First-principles data

PbGe3STeSe2 [Pm] by LDA (VWN) (remark: doubtful: it includes the strain energy of another functional's geometry) => ΔH_mix relative to PbGe3SSe3 (Pm) and PbGe3STe3 (Pm) 2.007 meV/atom